Calculated properties

With PBEsol, we obtain for Al4CuPtRu2 [C222] a heat of formation of -0.59 eV/atom.
Calculations on LaSc2InN4 [P4/mmm] with HSE06 (remark: doubtful: it includes the strain energy of another functional's geometry) yield a heat of formation of -1.08 eV/atom.
Calculations on Al5Ni2Ru3 [P4/mmm] with MACE-MPA-0 (machine-learned potential) yield a heat of formation of -0.68 eV/atom.
With optB88-vdW, we obtain for Cd4SbAsBr2 [I-4] (remark: doubtful: it includes the strain energy of another functional's geometry) a heat of formation of -0.44 eV/atom.
Calculations on ZnTi2N [P6_3/mmc] with revTPSS (remark: doubtful: it includes the strain energy of another functional's geometry) yield a heat of formation of -1.05 eV/atom.
With r²SCAN+D3(BJ)-ATM, we obtain for KBa2TaO5 [Immm] (remark: doubtful: it includes the strain energy of another functional's geometry) a heat of formation of -2.95 eV/atom.
With PET-OMat-S+D3(BJ) (machine-learned potential), we obtain for In2IBr [P-1] a heat of formation of -0.65 eV/atom.
Calculations on InHg2AgS4 [I-42m] with PET-MAD-S 1.6 (machine-learned potential) yield a heat of formation of -0.41 eV/atom.
Calculations on ZnAsSe2S [P-1] with MACE-MPA-0+D3(BJ) (machine-learned potential) yield a heat of formation of -0.22 eV/atom.
Calculations on SrIrZn2 [R3m] with SCAN (remark: doubtful: it includes the strain energy of another functional's geometry) yield a heat of formation of -0.35 eV/atom.
Calculations on Ge2Te3 [P-31m] with HSE06 (remark: doubtful: it includes the strain energy of another functional's geometry) yield a heat of formation of -0.03 eV/atom.
With r2SCAN, we obtain for GaRuSr2 [R3m] a heat of formation of -0.23 eV/atom.
Calculations on ScMnCo4 [F-43m] with PBEsol yield a heat of formation of -0.15 eV/atom.
With PBEsol, we obtain for Sn2Cd2PAs3 [C2] a heat of formation of -0.09 eV/atom.
Calculations on Pt2MoW [Pmmm] with HSE06 (remark: doubtful: it includes the strain energy of another functional's geometry) yield a heat of formation of -0.24 eV/atom.
Calculations on Ti3TeSe5 [P31m] with rev-vdW-DF2 yield a heat of formation of -1.11 eV/atom.